{"compound": "the gas-phase dissociation 1,4-C6H4F2 → C6H4F (SMILES Fc1cc[c]cc1) + F", "system": "parent molecule: 1,4-difluorobenzene", "method": "ωB97M-V//ωB97X-D3(BJ)", "remark": "not checked against measurements", "bond dissociation energy at 0 K [eV]": 5.51}